Calculated properties

Q: What does rev-vdW-DF2 give for Nb in place of one Si atom 2.6 Å below the Si/Ti-terminated Ti5Si3(0001) surface?
A: The height h of Nb above the top atoms of the bare surface is -2.52 Å, the Δr(Nb) relative to the lattice site is 0.22 Å, the Nb–Ti NN distance is 2.61 Å, the Nb–Si NN distance is 2.76 Å, the QTAIM charge of Nb is -0.93 e and the maximum displacement of the host atoms is 0.23 Å.